According to DFT (r2SCAN), Cr2P2VO8 [P21/c] has a magnetic moment of 0.0 μ_B/atom.

According to GFN1-xTB (tight binding), SiGe [Cm] has a mean atomic volume of 23 Å3/atom.